- amorphous SiO2 with 4.1 OH per nm², reaction O-H* + Ru(EtCp)2 → O-Ru(EtCp)* + EtCpH (Ru(EtCp)2 = bis(ethylcyclopentadienyl)ruthenium) at a full inhibitor layer of (diethylamino)trimethylsilane (bound by SiMe3(NEt2) + H* → SiC3H9* + C4H11N; 2.8 per nm²), 1.45 nm² cell, gas at 10 Pa: transition-state theory on rev-vdW-DF2//r2SCAN+rVV10 (remark: not checked against measurements; from a constrained structure, not a true saddle; one patch of a glass that a learned potential made; the slab has a lower form; with estimated vibrations) log10 of the rate constant of the reaction from the adsorbed state in s⁻¹ (250 °C) -42.2
- a-HfO2 with a surface OH coverage of 6.7 per nm², reaction O-H* + MoO2Cl2 → O-MoO2Cl* + HCl at a full inhibitor layer of butylphosphonic acid (bound by BuPO3H2 + OH* → PC4H10O3* + H2O; 3.3 per nm²), surface cell area 1.19 nm², p = 10 Pa: transition-state theory on rev-vdW-DF2//r2SCAN+rVV10 (remark: not checked against measurements; one patch of a glass that a learned potential made; with estimated vibrations) log10 of the rate constant of the reaction from the adsorbed state in s⁻¹ (400 °C) 6.7
- bare TiN(100), reaction [C5H7O2]* + WF6 → F* + [C5H7O2]WF5* at a full inhibitor layer of acetylacetone (enol) (bound by Hacac → C5H7O2* + ½ H2; 3.4 per nm²), less one molecule per cell,, 1.78 nm² cell, gas at 10 Pa: transition-state theory on optB88-vdW//r2SCAN+rVV10 (remark: not checked against measurements; from a constrained structure, not a true saddle; its electronic state is in doubt; the adsorbed precursor is ionized, so this holds only at about one per cell; with estimated vibrations) log10 of the rate constant of the reaction from the adsorbed state in s⁻¹ (400 °C) 6.3
- Si(100)-2×1:H, with a single H on every dimer atom, reaction Si-H* + Hf(MeCp)2Me(OMe) → Si-Me* + HfH(MeCp)2(OMe) (Hf(MeCp)2Me(OMe) = methoxo(methyl)bis(methylcyclopentadienyl)hafnium), surface cell area 1.18 nm², p = 10 Pa: transition-state theory on ωB97M-V//r2SCAN+rVV10 (remark: r2SCAN+rVV10 missed its lab check on sticking probabilities; with estimated vibrations) log10 of the rate constant of the reaction from the adsorbed state in s⁻¹ (250 °C) -2.2
- a-Ta2O5 with a surface OH coverage of 4.7 per nm², reaction Mo(PhEt)2 → Mo(PhEt)* + PhEt (Mo(PhEt)2 = bis(ethylbenzene)molybdenum), surface cell area 1.27 nm², p = 10 Pa: transition-state theory on optB88-vdW//r2SCAN+rVV10 (remark: r2SCAN+rVV10 missed its lab check on sticking probabilities; a lower path may exist; crowded by its periodic images; from a constrained structure, not a true saddle; one patch of a glass that a learned potential made; the slab has a lower form; with estimated vibrations) log10 of the rate constant of the reaction from the adsorbed state in s⁻¹ (250 °C) -10.3
- clean (111) facet of Cu, reaction Hf(NMe2)4 → Hf(NMe2)3* + NMe2* (Hf(NMe2)4 = tetrakis(dimethylamido)hafnium) at a full inhibitor layer of diethyl sulfide (bound by Et2S → C4H9S* + ½ H2; 2.7 per nm²), less one molecule per cell,, surface cell area 1.48 nm², p = 10 Pa: transition-state theory on rev-vdW-DF2//r2SCAN+rVV10 (remark: not checked against measurements; an unconfirmed saddle; the inhibitors move aside, over an unknown barrier; with estimated vibrations) log10 of the rate constant of the reaction from the adsorbed state in s⁻¹ (250 °C) -1.6
- amorphous Al2O3 with 7.2 OH per nm², reaction [C4H4N]* + MoO2Cl2 → Cl* + [C4H4N]MoO2Cl at a full inhibitor layer of pyrrole (bound by pyrrole + OH* → C4H4N* + H2O; 2.7 per nm²), 1.11 nm² cell, gas at 10 Pa: transition-state theory on rev-vdW-DF2//r2SCAN+rVV10 (remark: not checked against measurements; one patch of a glass that a learned potential made; the slab has a lower form; with estimated vibrations) log10 of the rate constant of the reaction from the adsorbed state in s⁻¹ (400 °C) 2.2
- Cu2O(100) model of the Cu native oxide, with 5.6 bridging OH sites per nm², reaction [C5H7O2]* + Ru(tmm)(CO)3 → [C5H7O2]Ru(tmm)(CO)2* + CO (Ru(tmm)(CO)3 = tricarbonyl(trimethylenemethane)ruthenium) at a full inhibitor layer of acetylacetone (enol) (bound by Hacac + OH* → C5H7O2* + H2O; 2.8 per nm²), less one molecule per cell,, surface cell area 1.43 nm², p = 10 Pa: transition-state theory on rev-vdW-DF2//r2SCAN+rVV10 (remark: not checked against measurements; an unconfirmed saddle; with estimated vibrations) log10 of the rate constant of the reaction from the adsorbed state in s⁻¹ (250 °C) -9.3
- clean (0001) facet of Ru, reaction [C5H6O2]H* + Ru(EtCp)(NC4H4) → [C5H6O2]Ru(NC4H4)* + EtCpH (Ru(EtCp)(NC4H4) = (ethylcyclopentadienyl)(pyrrolyl)ruthenium) at a full inhibitor layer of acetylacetone (enol) (bound by Hacac → C5H7O2* + ½ H2; 2.5 per nm²), surface cell area 1.57 nm², p = 10 Pa: transition-state theory on rev-vdW-DF2//r2SCAN+rVV10 (remark: not checked against measurements; from a constrained structure, not a true saddle; with estimated vibrations) log10 of the rate constant of the reaction from the adsorbed state in s⁻¹ (250 °C) -23.2
- amorphous Si3N4 with 4.3 NH2 and 4.3 NH per 100 Å² of surface, reaction N-H* + HfCl4 → N-HfCl3* + HCl at a full inhibitor layer of butyltrihydroxysilane (bound by Si(nBu)(OH)3 + NH2* → SiC4H11O3* + NH3; 3.4 per nm²), less one molecule per cell,, surface cell area 1.16 nm², p = 10 Pa: transition-state theory on optB88-vdW//r2SCAN+rVV10 (remark: not checked against measurements; an unconfirmed saddle; its edge-sharing tetrahedra may be unusually reactive; one patch of a glass that a learned potential made; the reference layer relaxed to a lower form; the slab has a lower form; with estimated vibrations) log10 of the rate constant of the reaction from the adsorbed state in s⁻¹ (250 °C) -3.3
- bare Mo(110), reaction MoO2Cl2 → MoO2Cl* + Cl* at a full inhibitor layer of hexafluoroacetylacetone (enol) (bound by Hhfac → C5HO2F6* + ½ H2; 2.6 per nm²), 1.54 nm² cell, gas at 10 Pa: transition-state theory on rev-vdW-DF2//r2SCAN+rVV10 (remark: not checked against measurements; from a constrained structure, not a true saddle; the top may be a constrained point on the way into the layer; with estimated vibrations) log10 of the rate constant of the reaction from the adsorbed state in s⁻¹ (400 °C) -4.9
- clean (110) facet of W, reaction HfI4 → HfI3* + I* at a full inhibitor layer of butanal (bound by butanal → C4H7O* + ½ H2; 4.0 per nm²), surface cell area 1.48 nm², p = 10 Pa: transition-state theory on rev-vdW-DF2//r2SCAN+rVV10 (remark: not checked against measurements; from a constrained structure, not a true saddle; the inhibitors move aside, over an unknown barrier; with estimated vibrations) log10 of the rate constant of the reaction from the adsorbed state in s⁻¹ (250 °C) -6.9
- amorphous MoO3 with an OH density of 4.1 nm⁻², as a model of native Mo oxide, reaction O-[C6H11]* + MoO2Cl2 → O-MoO2Cl* + [C6H11]Cl at a full inhibitor layer of 3-hexyne (bound by hexyne + H* → C6H11*; 2.7 per nm²), less one molecule per cell,, surface cell area 1.46 nm², p = 10 Pa: transition-state theory on HSE06-D3(BJ)//r2SCAN+rVV10 (remark: not checked against measurements; an unconfirmed saddle; one patch of a glass that a learned potential made; with estimated vibrations) log10 of the rate constant of the reaction from the adsorbed state in s⁻¹ (400 °C) -3.9
- a-TiO2 with a surface OH coverage of 4.1 per nm², reaction RuCp2 → Ru(C5H5)* + C5H5* (RuCp2 = bis(cyclopentadienyl)ruthenium), surface cell area 1.46 nm², p = 10 Pa: transition-state theory on HSE06-D3(BJ)//r2SCAN+rVV10 (remark: r2SCAN+rVV10 missed its lab check on sticking probabilities; a higher saddle may lie on the way; one patch of a glass that a learned potential made; the saddle covers only part of the step; with estimated vibrations) log10 of the rate constant of the reaction from the adsorbed state in s⁻¹ (250 °C) -12.5
- amorphous WO3 with 4.1 OH per nm² (a model of tungsten's native oxide), reaction O-[C3H9Si]* + MoO2Cl2 → O-MoOCl2(O[C3H9Si])* at a full inhibitor layer of (dimethylamino)trimethylsilane (bound by SiMe3(NMe2) + H* → SiC3H9* + C2H7N; 2.7 per nm²), less one molecule per cell,, 1.46 nm² cell, gas at 10 Pa: transition-state theory on rev-vdW-DF2//r2SCAN+rVV10 (remark: not checked against measurements; one patch of a glass that a learned potential made; with estimated vibrations) log10 of the rate constant of the reaction from the adsorbed state in s⁻¹ (400 °C) 0.7
- AlN(0001), with NH2 on three in four of the top Al atoms and NH3 on the rest, reaction N-H* + HfCp(NMe2)3 → N-Hf(NMe2)3* + CpH (HfCp(NMe2)3 = (cyclopentadienyl)tris(dimethylamido)hafnium), 1.00 nm² cell, gas at 10 Pa: transition-state theory on optB88-vdW//r2SCAN+rVV10 (remark: r2SCAN+rVV10 missed its lab check on sticking probabilities; a lower path may exist; the polar slab has an unscreened field; with estimated vibrations) log10 of the rate constant of the reaction from the adsorbed state in s⁻¹ (250 °C) -18.3